First-principles data

Task: estimate the LDA result for a two-dimensional crystal of Hg2IP (space group R3m, no. 160) (3 layers thick) (remark: doubtful).
Answer: work function 4.0 eV

Task: estimate the PBE result for GeSiTa(010) surface (space group Fdd2, no. 43) (thickness t = 8.7 Å).
Answer: work function 4.5 eV

Task: estimate the PBEsol result for HfN3Ti2(010) surface (space group C2/c, no. 15) (thickness t = 4.6 Å).
Answer: work function 3.3 eV

Q: What does PBEsol give for the (11-20) surface of PdPtTe2 (space group P-3m1) (8.4 Å film)?
A: The work function is 4.7 eV.

Q: What does rSCAN give for As3Ga3In2N2(100) surface (space group Imm2, no. 44) (thickness t = 5.8 Å)?
A: The work function is 4.8 eV.

Task: estimate the LDA result for AgCuSiSr(11-20) surface (space group R3m, no. 160) (thickness t = 8.4 Å).
Answer: work function 3.8 eV

Q: What does PBEsol give for MoTaW(100) surface (space group Fmm2, no. 42) (thickness t = 4.8 Å)?
A: The work function is 4.1 eV.

Task: estimate the PBE result for L10 FeNi(110) surface (space group P4/mmm, no. 123) (thickness t = 8.7 Å).
Answer: work function 4.4 eV

Q: What does WC give for CHfN2Ti2(10-10) surface (space group P-3m1, no. 164) (thickness t = 8.0 Å)?
A: The work function is 3.7 eV.

Q: What does PBE give for Cu4Zn(110) surface (space group I4/m, no. 87) (thickness t = 4.1 Å)?
A: The work function is 4.2 eV.

Task: estimate the LDA result for ordered Sn0.5Ge0.5(11-20) surface (space group P63/mmc, no. 194) (thickness t = 9.7 Å).
Answer: work function 4.6 eV

Task: estimate the AM05 result for AuGaLi2(110) surface (space group F-43m, no. 216) (thickness t = 6.5 Å).
Answer: work function 3.4 eV